* Ca1 Cu2 Mg2 (I4/mmm), (100) surface plane, 6.2 Å film: PET-MAD-S 1.6 (machine-learned potential) γ_surf 0.9 J m-2
* Ir4 Sc3 Ti1 (P4/mmm), (110) surface plane, 10.9 Å film: BLYP (remark: doubtful: it includes the strain energy of another functional's geometry) γ_surf 1.4 J m-2
* Pt4 Rh4 V1 (I4/mmm), (110) surface plane, 11.5 Å film: HSE06 (remark: doubtful: it includes the strain energy of another functional's geometry) γ_surf 2.1 J m-2
* Co2 Ni5 Pd1 (R3m), (112̄0) surface plane, 6.3 Å film: PET-OMat-S (machine-learned potential) γ_surf 2.1 J m-2
* Cr1 Ir5 (P4/mmm), (110) surface plane, 3.8 Å film: r2SCAN+rVV10 (remark: doubtful: the cells may be in different spin or electronic states, so their differences needn't come from the stated change) γ_surf 3.6 J m-2
* Ag5 La4 Sr1 (P4/mmm), (110) surface plane, 5.3 Å film: r2SCAN (remark: doubtful: the cells may differ in a second way, such as a distortion that only some of them made, so their differences needn't come from the stated change) γ_surf 0.8 J m-2
* Au2 Sn1 (I4/mmm), (100) surface plane, 13.0 Å film: r2SCAN γ_surf 0.7 J m-2
* Mn3Fe4 (R3m), (11-20) surface, 6.1 Å film: PBEsol (remark: not the ground state; doubtful) γ_surf 3.3 J m-2
* La2NiRuO6 (P21/c), (010) surface, 8.5 Å film: HSE06 γ_surf 1.3 J m-2
* RuB2 (Pmmn), (100) surface, 10.0 Å film: PET-OMat-S (machine-learned potential) γ_surf 2.4 J m-2
* Ni1 Ti2 (Cmcm), (110) surface plane, 8.5 Å film: SevenNet-0 (machine-learned potential) γ_surf 1.7 J m-2
* Fe6 Ta7 (R3̄m), (101̄1) surface plane, 4.2 Å film: PBEsol γ_surf 3.3 J m-2
* Cd2 Ge2 Sr1 (I4/mmm), (100) surface plane, 4.5 Å film: HSE06 (remark: doubtful: it includes the strain energy of another functional's geometry) γ_surf 0.7 J m-2
* Cu1 Mg2 (Fddd), (010) surface plane, 4.5 Å film: BEEF-vdW (remark: doubtful: it includes the strain energy of another functional's geometry) γ_surf 1.0 J m-2
* TiAgZnIn (P4mm), (110) surface, 4.2 Å film: r2SCAN+SOC (remark: doubtful: it includes the strain energy of another functional's geometry) γ_surf 1.2 J m-2
* Al3 Nb1 Ru6 Ti2 (P3̄m1), (101̄0) surface plane, 11.1 Å film: r2SCAN γ_surf 2.8 J m-2
* SrRu2GeAs (I4mm), (100) surface, 4.2 Å film: PET-OMAD-S (machine-learned potential) γ_surf 1.6 J m-2
* Cl2 K1 Tl1 (R3m), (112̄0) surface plane, 6.5 Å film: mBEEF (remark: doubtful: it includes the strain energy of another functional's geometry) γ_surf 0.2 J m-2
* Cd1 Hg3 S2 Te2 (R3m), (112̄0) surface plane, 6.6 Å film: PBEsol γ_surf 0.2 J m-2
* ordered Hf₀.₅Zr₀.₅N (C2/m), (010) surface plane, 7.9 Å film: r2SCAN+rVV10 (remark: doubtful: it includes the strain energy of another functional's geometry) γ_surf 2.9 J m-2
* Zr4GaSnC2 (P-6m2), (11-20) surface, 8.3 Å film: PBEsol γ_surf 2.1 J m-2
* Br4 Co1 Cu2 (I4̄2m), (101) surface plane, 14.8 Å film: r2SCAN γ_surf 0.1 J m-2
* Ge1 Hg1 Te4 Tl2 (I4̄2m), (100) surface plane, 8.3 Å film: PBEsol γ_surf 0.2 J m-2
* Al2 Au2 Cu3 (C2/m), (001) surface plane, 6.3 Å film: r2SCAN+SOC (remark: doubtful: it includes the strain energy of another functional's geometry) γ_surf 1.2 J m-2
* Mg1 Sn2 Y1 (I4/mmm), (100) surface plane, 9.0 Å film: PBEsol γ_surf 0.8 J m-2
* GdCuCd (P-62m), (10-10) surface, 19.2 Å film: CHGNet 0.3.0 (machine-learned potential) γ_surf 0.8 J m-2
* Bi1 Sc5 (Cmmm), (100) surface plane, 6.7 Å film: GAM (remark: doubtful: it includes the strain energy of another functional's geometry) γ_surf 1.2 J m-2
* Hf3 Si1 (I4/mmm), (100) surface plane, 8.2 Å film: LDA (remark: doubtful: it includes the strain energy of another functional's geometry) γ_surf 2.1 J m-2
* Er1 Ru2 Si2 (I4/mmm), (100) surface plane, 6.2 Å film: CHGNet 0.3.0 (machine-learned potential) γ_surf 1.1 J m-2
* IrSn4 (Ccce), (010) surface, 11.5 Å film: r2SCAN γ_surf 0.7 J m-2
* ordered In₀.₅Al₀.₅P (I4̄2d), (110) surface plane, 8.0 Å film: N12 γ_surf 0.8 J m-2
* baddeleyite-type TiO₂ (P2₁/c), (010) surface plane, 4.9 Å film: LDA (remark: doubtful: it includes the strain energy of another functional's geometry) γ_surf 2.1 J m-2 [expt.: TiO2 (rutile, P42/mnm): mean surface energy = 2.2 J/m² (anhydrous surface)]